Computed values

Compound  Symmetry  Functional  Tuned short-range Hartree–Fock exchange fraction [%]  Mean-square spread of the Wannier orbital chosen for optimal tuning [Å²]
stannite CZGS  -  an optimally tuned hybrid (PBE-based)  25.3  0.80
B-type yttrium(III) oxide  -  an optimally tuned hybrid (PBE-based)  26.2  1.16
ZnInGaO4  R3m  an optimally tuned hybrid (PBE-based)  25.7  0.99
Be2La2GeO7  P-42_1m  an optimally tuned hybrid (PBE-based)  27.6  1.32
ZnAg2SiTe4  I-4  an optimally tuned hybrid (PBE-based)  31.9  3.16
Y2O2Te  I4/mmm  an optimally tuned hybrid (PBE-based)  30.5  3.28
InSb3Te6  P2_1/m  an optimally tuned hybrid (PBE-based)  20.8  4.82
magnesium germanium diphosphide  I-42d  an optimally tuned hybrid (PBE-based)  23.1  2.97
CuBa2O2Cl  R-3m  an optimally tuned hybrid (PBE-based)  28.6  1.37
SnTiO4  P-42_1m  an optimally tuned hybrid (PBE-based)  23.6  0.99
suredaite (SnPbS3)  -  an optimally tuned hybrid (PBE-based)  20.7  2.83
NaSbTe2  R-3m  an optimally tuned hybrid (PBE-based)  21.6  4.68
CdAl4O7  C2/c  an optimally tuned hybrid (PBE-based)  35.1  0.86
BaAg2SiS4  I222  an optimally tuned hybrid (PBE-based)  29.9  2.40
PtBa2O3  Immm  an optimally tuned hybrid (PBE-based)  21.0  1.62
chalcopyrite silver aluminum diselenide  I-42d  an optimally tuned hybrid (PBE-based)  35.3  2.39
PbTi4(PO4)6  R-3  an optimally tuned hybrid (PBE-based)  30.2  1.67
ferroelectric orthorhombic hafnium dioxide  -  an optimally tuned hybrid (PBE-based)  26.1  1.07
chalcopyrite copper aluminum telluride  -  an optimally tuned hybrid (PBE-based)  25.6  5.69
ZrCu2SeS2  C2/m  an optimally tuned hybrid (PBE-based)  24.8  0.64
Ag2LiPS4  I-42m  an optimally tuned hybrid (PBE-based)  29.5  3.33
Cs2NaAsBr6  Fm-3m  an optimally tuned hybrid (PBE-based)  39.8  8.70
SnZn12Si5O24  P1  an optimally tuned hybrid (PBE-based)  27.5  0.90
silver(I) sulfide  Cmcm  an optimally tuned hybrid (PBE-based)  20.6  2.59